Simulation summary

crystal, space group, system, functional, remark, result
"Cu2O(100) with a bridging OH density of 5.6 nm⁻², as a model of the native oxide on Cu", -, "reaction O-H* + WCl5 → O-WCl4* + HCl, in-plane cell area 1.43 nm², pressure of the gas 10 Pa", transition-state theory on HSE06-D3(BJ)//r²SCAN+rVV10, "r2SCAN+rVV10 missed its lab check on sticking probabilities; a lower, reacted state exists; an electron probably moves on adsorption; includes a rearrangement of the surface; its electronic state is in doubt; with estimated vibrations", "log₁₀ of the net reaction rate per surface site (s⁻¹) at 150 °C, side reactions ignored 4.1; log₁₀ of the net reaction rate per surface site (s⁻¹) at 250 °C, side reactions ignored 4.1; log₁₀ of the net reaction rate per surface site (s⁻¹) at 350 °C, side reactions ignored 4.0; log₁₀ of the net reaction rate per surface site (s⁻¹) at 450 °C, side reactions ignored 4.0"
Li + Be system (two neutral atoms in free space), -, "lowest state found, impact parameter b = 0, vs. E_cm", scalar-relativistic Hartree-Fock, not checked against measurements, r_min(E = 1 eV) 1.853 Å; r_min(E = 3 eV) 1.475 Å; r_min(E = 10 eV) 0.938 Å; r_min(E = 30 eV) 0.626 Å; r_min(E = 100 eV) 0.3992 Å; r_min(E = 300 eV) 0.2322 Å
Al3Sc, #221, "(111) coherent twin boundary, 3% tensile strain normal to the plane, including the work done against the constant normal stress", PBEsol on r²SCAN geometries, not checked against measurements, fault energy per unit area 98.1 mJ/m²
diamond cubic Si, Fd-3m, "Ga on Si's site next to a vacancy of Si, in the lowest form on its migration path", DD-r²SCAN, the same calculation in r2SCAN missed its lab check, "min eig(P_ij), elastic dipole tensor, q = -1, E_F − E_VBM = 0 (positive for expansion) -8.9 eV; P_2 (principal elastic dipole components ordered P_1 ≤ P_2 ≤ P_3, positive = expansive), q = -1, E_F = E_VBM -2.6 eV; elastic dipole tensor, max. principal value (q = -1, E_F at VBM, > 0 for expansion) -2.6 eV"
a-In–Ga–Zn–O with cation ratio In:Ga:Zn = 2:1:1, -, "O atom (bonded to 2 In and 1 Ga; 2.92 Å from the defect) at interstitial H (charge -1; as H on metal; nearest metals Ga at 1.8 Å, In at 2.1 Å, Zn at 2.6 Å, Zn at 2.7 Å and In at 3.0 Å)", LAK on r²SCAN geometries, such values missed their lab check; a learned potential made the glass; usually not the lowest form at this charge, ¹⁷O C_Q 3.52 MHz
substitutional F at the O site in low-density amorphous InGaZnO4 (ρ = 5.24 g/cm³), -, "O site originally coordinated by two Ga (1.81, 1.85 Å) and one Zn (2.01 Å), Fermi level at the CBM, referenced to ½F2 and ½O2", DD-PBE0, a learned potential made the glass; not checked against measurements; one site in one model; may include the glass's own relaxation, formation energy in charge state +1 0.25 eV
the gas-phase ligand exchange TiCl4 + BH3 → TiHCl3 + BH2Cl, -, -, collision-limit rate theory on ωB97M-V//ωB97X-D3(BJ), "not checked against measurements; no saddle was found, and the real rate may be far lower", base-10 logarithm of an upper limit to the limiting high-pressure rate constant k_∞ in cm³ molecule⁻¹ s⁻¹ at 100 °C -16.4; base-10 logarithm of an upper limit to the limiting high-pressure rate constant k_∞ in cm³ molecule⁻¹ s⁻¹ at 200 °C -14.6; base-10 logarithm of an upper limit to the limiting high-pressure rate constant k_∞ in cm³ molecule⁻¹ s⁻¹ at 300 °C -13.3; base-10 logarithm of an upper limit to the limiting high-pressure rate constant k_∞ in cm³ molecule⁻¹ s⁻¹ at 400 °C -12.5
wz-AlN with a cation-site Sb concentration of 16.7%, -, "cell and ions relaxed to zero stress, one Al40Sb8N48 SQS cell, single ferroelectric domain", DFT (PBEsol), "the same calculation in r2SCAN+rVV10 missed its lab check; the gap is narrow, which makes responses unsure", "piezoelectric modulus d33 4.1 pm/V; piezoelectric modulus d31 -1.5 pm/V; piezoelectric modulus d15 -2.4 pm/V; thin-film piezoelectric coefficient d33,f along c, substrate-clamped 3.18 pm/V"
otherwise H-covered diamond(001)-2×1, -, "reaction H(g) + CH3* → CH2* + H2(g) (abstraction by a radical) at a surface C atom, a neighbouring C bears H, 1.01 nm² cell", transition-state theory on ωB97M-V//r²SCAN+rVV10 with a CCSD(T) cluster correction, r2SCAN+rVV10 missed its lab check on barriers, "lg(r/s⁻¹) per free surface site, gas → TS, 1 Torr, 700 °C 3.1; lg(r/s⁻¹) per free surface site, gas → TS, 1 Torr, 900 °C 3.5; lg(r/s⁻¹) per free surface site, gas → TS, 1 Torr, 1100 °C 3.8"
N on O's site in amorphous In-Ga-Zn oxide (In:Ga:Zn = 2:3:1), -, "at an O site originally bonded to Ga at 1.94 Å, Ga at 2.06 Å, In at 2.23 Å, In at 2.37 Å, Fermi level at the conduction band minimum, against ½N2 and ½O2", r2SCAN meta-GGA, "a learned potential made the glass; not checked against measurements, and a related check on crystals missed; a single hole may be bound too weakly; one site in one model", formation energy in charge state 0 4.76 eV
a 3-atom Ni cluster on bare NiAl(110), -, "lowest form found, unreacted with the surface", r²SCAN+rVV10, this method missed its lab check, "−E_form per atom of the adsorbed cluster, relative to isolated adatoms (positive = stable) 0.25 eV; single-atom removal energy, referenced to an isolated adatom on the surface 0.52 eV; formation energy per atom with respect to bulk metal 0.95 eV; cluster binding energy per atom with respect to atoms in vacuum (> 0 if bound) 3.90 eV"
"MoSi2(110) surface step MoOBr3(a) → MoOBr2(a) + Br(a) (tetragonal phase, Mo/Si-terminated)", -, -, harmonic transition-state theory on RPBE//rev-vdW-DF2, -, "decadic logarithm of the forward rate coefficient in s⁻¹ at 200 °C 10.8; decadic logarithm of the forward rate coefficient in s⁻¹ at 300 °C 11.2; decadic logarithm of the forward rate coefficient in s⁻¹ at 400 °C 11.4; log10 of the site-normalized backward rate constant in s⁻¹ at unit coverages, 300 °C 12.5"